DFT results

Task: estimate the r2SCAN on HSE06 geometries result for the B–Y complex (B(Al)–Y(Al)) in w-AlN (charge +1, spin 1/2, about Cs symmetry, nucleus: Al with 4 N at 1.87 to 1.94 Å, 1.94 Å from the atom with the most spin) (remark: the isotropic part lacks core polarization).
Answer: ²⁷Al Fermi contact coupling A_iso -23.4 MHz and axial part b of the aluminum-27 hyperfine interaction (A∥ = A_iso + 2b) 0.75 MHz